First-principles data

Q: What does ωB97X-D3(BJ) give for the gas-phase reaction MoCp2 + Si(OOH)(OSiH3)3 → MoH(OOSi(OSiH3)3)Cp2 (second reactant: a molecular model of a hydroperoxide; surface modeled: silica)?
A: The H-O distance (broken bond, in the product) is 2.29 Å, the H-O Mayer bond order (broken bond, in the product) is 0.00, the Mo-H distance (new bond in the product) is 1.66 Å, the Mo-H Mayer bond order (new bond in the product) is 0.84, the Mo-O distance (new bond in the product) is 2.03 Å and the Mo-O Mayer bond order (new bond in the product) is 0.63.